We ran DFT (r2SCAN) on wurtzite AlN with B on 8.33% of the cation sites and La on 8.33% of the cation sites (stress-free, one quasi-random Al40B4La4N48 cell, single domain) (remark: not checked against measurements) and found that its piezoelectric tensor element e33 is 1.65 C m⁻², its piezoelectric tensor element e31 is -0.47 C m⁻², its piezoelectric tensor element e15 is -0.42 C m⁻² and its e$_{31}$,eff of a substrate-clamped thin film is -1.06 C m⁻².

When wurtzite Al0.67Sc0.33N with Y on 16.7% of the cation sites ((0001) film at -1% biaxial strain, one quasi-random Al24Sc16Y8N48 cell, single domain) is calculated with DFT (LDA) (remark: not checked against measurements), the piezoelectric tensor element e33 is 3.01 C m⁻², the piezoelectric tensor element e31 is -0.89 C m⁻², the piezoelectric tensor element e15 is -0.31 C m⁻² and the e$_{31}$,eff of a substrate-clamped thin film is -3.44 C m⁻².